Simulation summary

BAl₃P₃As (No. 156) by PBEsol+SOC => average electron effective mass 0.20 m0
ordered Mg₀.₅Cd₀.₂₅Zn₀.₂₅Se (No. 115) by DFT (LDA) => average electron effective mass 0.12 m0
Sc2ZnSnO6 (R3) by TASK => average electron effective mass 0.54 m0
ordered CuSn₀.₅Si₀.₅O₃ (No. 25) by r²SCAN+D3(BJ) (remark: not the ground state) => average electron effective mass 1.55 m0
ordered BaS₀.₂₅Se₀.₇₅ (No. 47) by DFT-r2SCAN (remark: doubtful) => average electron effective mass 0.43 m0
Lu₂CaO₄ (No. 227) by DFT-PBEsol => average electron effective mass 0.39 m0
Li₃SeO₄F (No. 215) by DFT-PBEsol => average electron effective mass 0.71 m0
InGa4P4Sb (R3m) by DFT-r2SCAN (remark: doubtful: the gap is so narrow that the bands may be inverted) => average electron effective mass 0.16 m0
ordered Al₁.₅Ga₀.₅SSe₂ (No. 8) by DFT-r2SCAN (remark: doubtful) => average electron effective mass 0.44 m0
ordered Sn₀.₅Ge₀.₅S₂ (No. 112) by DFT-PBEsol => average electron effective mass 0.23 m0
Ba2AlTaO6 (Fm-3m) by mTASK (remark: doubtful) => average electron effective mass 0.97 m0
Na₂KPOS₃ (No. 8) by DFT (LDA) => average electron effective mass 1.11 m0
KHfF5 (Immm) by r²SCAN+D3(BJ)-ATM (remark: doubtful) => average electron effective mass 2.54 m0
AuBa₂As (No. 166) by AM05 => average electron effective mass 0.25 m0
SrPbNb2O8 (C2/m) by DFT-PBEsol => average electron effective mass 2.83 m0
Hf2SnZrSe8 (P3m1) by vdW-DF-cx => average electron effective mass 0.45 m0
GeSe₂O₈ (No. 12) by r²SCAN+rVV10 => average electron effective mass 0.54 m0
SbOCl₂Br (No. 12) by DFT (LDA) => average electron effective mass 1.12 m0
Ga₃AgAs₂S₂ (No. 115) by DFT-r2SCAN => average electron effective mass 0.10 m0
Sn₃CaSrO₈ (No. 8) by DFT-r2SCAN => average electron effective mass 0.37 m0
PtK₂F₆ (No. 225) by TASK => average electron effective mass 3.39 m0
BeCs₄Sb₂ (No. 166) by BEEF-vdW => average electron effective mass 0.29 m0
Hf4Au4InGa3 (P-43m) by HSE12 => average electron effective mass 0.33 m0
YHSe₂ (No. 11) by r²SCAN+D3(BJ) => average electron effective mass 1.09 m0
Ga4Al2As3P3 (P3m1) by DFT-PBEsol => average electron effective mass 0.18 m0
K2HfCl4Br2 (I4/m) by DFT-r2SCAN (remark: doubtful) => average electron effective mass 2.09 m0
Li3Ti3Ir3Sn2Si (Imm2) by DFT-r2SCAN (remark: doubtful) => average electron effective mass 0.92 m0
SrHOI (No. 186) by DFT-PBEsol => average electron effective mass 0.32 m0
Mg₆GeO₈ (No. 225) by DFT-PBEsol => average electron effective mass 0.35 m0
GaTl₃O₄Cl₄ (No. 42) by r²SCAN+D4 => average electron effective mass 0.28 m0
BeCd2STe2 (Cm) by DFT (LDA) => average electron effective mass 0.13 m0
Cd4Zn2Se5Te (P3m1) by DFT-r2SCAN => average electron effective mass 0.09 m0